Formula & Symmetry & System & Functional & Result \\
\hline
MnNb$_{17}$O$_{18}$ (manganese niobium oxide) & #47 & (001)-oriented surface & RPBE & adsorption energy of atomic nitrogen at the GGA-RPBE level -1.30 eV \\
RhIrP (rhodium iridium phosphide) & #129 & (110)-oriented surface & r2SCAN & WF 5.03 eV \\
AlSiTe & #166 & - & HSE06 & calculated direct band gap 1.96 eV; calculated band gap including spin-orbit coupling 1.48 eV \\
Ca$_{2}$La$_{2}$NiO$_{7}$ (calcium lanthanum nickel oxide) & #5 & - & r2SCAN & net spin moment 0.00 μ_B/atom \\